Calculated properties

Compound & Symmetry & Functional & Resistivity of a square wire of width 8 nm at 300 K, including spin-orbit coupling [μΩ·cm] \\
\hline
TiNbBi$_{2}$ & P4mm, #99 & GGA-PBEsol & 30.3 \\
PdAu & I4$_{1}$/amd, #141 & GGA-PBEsol & 23.1 \\
NbMo$_{2}$ & I4/mmm, #139 & GGA-PBEsol & 15.1 \\
Ti$_{5}$ReOs$_{4}$ & R-3m, #166 & GGA-PBEsol & 26.9 \\
rock-salt ScBi & Fm-3m, #225 & GGA-PBEsol & 55.2 \\
tetragonal TaNi$_{3}$ & - & GGA-PBEsol & 19.1 \\
MgHfH$_{4}$ & R-3m, #166 & GGA-PBEsol & 20.9 \\
RbY$_{4}$BiTe$_{4}$ & R3m, #160 & GGA-PBEsol & 56.1 \\